Calculated properties

Crystal & Space group & Case & Functional & Remark & Result \\
\hline
interstitial Cl in amorphous In-Ga-Zn oxide (In:Ga:Zn = 5:1:3) & - & charge -1, as a chloride ion, with Cl bonded to In at 2.75 Å, In at 2.77 Å, In at 2.81 Å & r2SCAN & a learned potential made the glass & harmonic wavenumber of the highest localised defect vibration (host immobilised) 227 cm^-1; net Bader charge of that chlorine atom -0.72 e \\
Mg on Zr's site in amorphous Zr41Si11N48 & - & mean over sites & r2SCAN & a learned potential made the glass & Bader charge of Mg 1.70 e; QTAIM atomic volume of Mg 5.3 Å³; local magnetic moment of Mg 0 μB; nearest-neighbour distance from Mg 2.08 Å \\
Ti$_2$CN & I4$_1$/amd, #141 & Re-for-Ti substitution (ReTi), ordered alloy & PBEsol on r2SCAN geometries & not checked against measurements & heat of solution of rhenium (references: bulk Re and bulk Ti) 3.38 eV \\
wz-ZnS with a cation-site Cd concentration of 4.17% & - & stress-free, Zn$_{46}$Cd$_2$S$_{48}$ SQS supercell, one configuration, monodomain & r2SCAN+rVV10 & not checked against measurements & stiffness matrix element C11 127 GPa; stiffness matrix element C12 62 GPa; stiffness matrix element C13 48 GPa; stiffness matrix element C33 152 GPa; stiffness matrix element C44 28 GPa \\
amorphous In-Ga-Zn oxide (In:Ga:Zn = 4:1:1) & - & O atom (bonded to 3 In; 3.80 Å from the defect) at an O vacancy (charge 0; the missing O was bonded to 4 In; nearest metals In at 1.8 Å, In at 2.0 Å, In at 2.4 Å, In at 2.7 Å and In at 3.6 Å) & LAK on r2SCAN geometries & such values missed their lab check; a learned potential made the glass; it may ionize in a larger cell & ¹⁷O QCC (C_Q) 5.38 MHz \\
amorphous 3:1:2 indium-gallium-zinc oxide & - & Zn atom (bonded to 4 O and 1 H; to 4 O without the defect; 1.90 Å from the defect) at two interstitial H from a split H2 (charge 0; as one H on metal and a hydroxyl; the metals nearest to either H are Zn at 1.6 Å, Zn at 1.9 Å, Ga at 2.3 Å, Zn at 2.5 Å and In at 2.7 Å) & HSE06 on r2SCAN geometries & such values missed their lab check; a learned potential made the glass; includes a lasting rearrangement of the glass & C_Q(⁶⁷Zn) -29.4 MHz \\
SrTiO$_3$/SrZrO$_3$ superlattice (perovskite structure, (001) orientation) & - & period of 1 + 3 cation planes, relaxed to zero stress & r2SCAN+rVV10 & not checked against measurements & relative energy ΔE referenced to 0.25 perovskite SrTiO$_3$ and 0.75 perovskite SrZrO$_3$ 51.5 meV per formula unit \\
HfO$_2$ & Pca2$_1$, #29 & defect pair of a Sc-for-Hf substitution and a Si-for-Hf substitution (ScHf–SiHf), charge 0, spin 1/2, about C1 symmetry, nucleus: Hf with 7 O at 2.01 to 2.65 Å, 2.65 Å from the atom with the most spin, mean of 2 alike & HSE06 & a lower, rearranged state exists; the electron may be partly the host's own; the isotropic part lacks core polarization & principal component of A(¹⁷⁷Hf) with the smallest absolute value -5.47 MHz; hafnium-177 hyperfine interaction tensor eigenvalue with the middle absolute value -5.84 MHz; ¹⁷⁷Hf principal hyperfine coupling constant (largest in magnitude) -6.09 MHz \\
α-cristobalite SiO$_2$(101) with a single-silanol density of 4.9 nm⁻² & - & gain peak (mostly the O-H stretch of hydrogen-bonded OH bonded to Si; the lower in wavenumber of 2 such) in the infrared difference spectrum (after less before, reacting groups only, field normal to the surface, 20 cm-1 line width) of the step Ge-O-H* + HfCl4 → Ge-O-HfCl3* + HCl (earlier: GeCl4 binds at O-H and loses Cl as HCl, then H2O replaces the grafted group's Cl with OH, releasing HCl (three times)), cell area 1.6 nm² & r2SCAN+rVV10 & not checked against measurements; the product may have lower forms & height-matched single-line IR intensity gained per simulation cell 120 km/mol \\
amorphous In-Zn oxide (In:Zn = 1:3) & - & 11 O atoms (those within 4 Å of the defect) at an O vacancy (charge +2; the missing O was bonded to 1 In and 2 Zn; nearest metals Zn at 2.2 Å, In at 2.2 Å, Zn at 2.2 Å, Zn at 2.5 Å and Zn at 2.8 Å) & r2SCAN & not checked against measurements; a learned potential made the glass; without the cell's charged background, about 0.2 eV higher per unit of positive charge & average initial-state O 1s core-level binding energy shift relative to the same atoms in the defect-free structure 0.12 eV \\
atomic Ir on a single HfS$_2$ sheet (1T polytype, isolated adatom) & - & - & transition-state theory on PBEsol & the same calculation in r2SCAN+rVV10 missed its lab check on barriers; the prefactor is assumed, and may be tenfold off & single-path hopping rate in the most favorable direction at 25 °C 270 s⁻¹; single-path hopping rate in the most favorable direction at 100 °C 41000 s⁻¹; single-path hopping rate in the most favorable direction at 250 °C 1.4e+07 s⁻¹; single-path hopping rate in the most favorable direction at 400 °C 3.6e+08 s⁻¹ \\
4H-SiC & - & defect pair of an Al-for-Si substitution and a Mg-for-Si substitution (AlSi–MgSi), 4H polytype, charge -1, spin 1, on the hexagonal site of Si and the quasi-cubic site of Si, about Cs symmetry, nucleus: Si with 4 C at 1.85 to 1.89 Å, 3.84 Å from the atom with the most spin, mean of 2 alike & HSE06 & - & site spin magnetisation (Voronoi-cell integration) 0.003 electrons; s-orbital spin population in the atom's PAW sphere -0.003 electrons; N$_p$↑ − N$_p$↓ in the atom's PAW sphere -0.004 electrons; d-orbital spin population in the atom's PAW sphere 0.010 electrons \\